Calculated properties

We ran HSEsol on Co2NiIn in P4/mmm and found that its wavenumber of the lowest-lying optical phonon at the Brillouin zone centre (negative if imaginary) is 113.8 1/cm.
We ran PBEsol on Cd₂Ba₇Li₂P₁₂O₄₀ in #2 and found that its wavenumber of the lowest-lying optical phonon at the Brillouin zone centre (negative if imaginary) is 41.09 1/cm, its mean clamped-ion dielectric constant is 2.882 and its direction-averaged n(0) is 1.698.
When Al₄InP₄N in #44 is calculated with GFN1-xTB (tight binding), the wavenumber of the lowest-lying optical phonon at the Brillouin zone centre (negative if imaginary) is 49.00 1/cm.
We ran PBEsol on NbMo2Ge2Si4 in Fmm2 and found that its wavenumber of the lowest-lying optical phonon at the Brillouin zone centre (negative if imaginary) is 134.3 1/cm.
When Ta2MoGe2Si4 in C2 is calculated with PET-OMat-S (machine-learned potential), the wavenumber of the lowest-lying optical phonon at the Brillouin zone centre (negative if imaginary) is 116.2 1/cm.
We ran MACE-MPA-0 (machine-learned potential) on CoIrHfSc in #216 and found that its wavenumber of the lowest-lying optical phonon at the Brillouin zone centre (negative if imaginary) is 125.2 1/cm.
When GaHgCuIr in #119 is calculated with PET-MAD-S 1.6 (machine-learned potential) (remark: doubtful: it relaxed to a cell whose proportions differ from the given one's by over 8%), the wavenumber of the lowest-lying optical phonon at the Brillouin zone centre (negative if imaginary) is 96.51 1/cm.
When NiRh₄Hf₃ in #123 is calculated with PET-OMat-S (machine-learned potential), the wavenumber of the lowest-lying optical phonon at the Brillouin zone centre (negative if imaginary) is 66.37 1/cm.